DFT results

orthorhombic WScSi(101) [Pnma] by r2SCAN meta-GGA => work function 3.67 eV
triclinic IrTe7Se32 [P1] by HSE06 hybrid DFT => theoretical band gap 0.43 eV
cubic MoSc [Pm-3m] by r2SCAN+rVV10 => volume 18.5 Å³ per atom
MgRuO4 [Cmmm] by r2SCAN meta-GGA => bulk modulus 163 GPa
orthorhombic GaCr5 [Cmmm] by r2SCAN meta-GGA => largest atomic moment 2.66 μB, magnetisation 0.43 T, size of the spin polarisation at Fermi level 31 %
Hf4CN3 [R-3m] by r2SCAN+rVV10 => bulk modulus 276 GPa
BaZnAsF [P4/nmm] by r2SCAN meta-GGA => electronic permittivity by r2SCAN 6.95
trigonal ZnCuYAs2 [P3m1] by r2SCAN+rVV10 => volume 19.2 Å³ per atom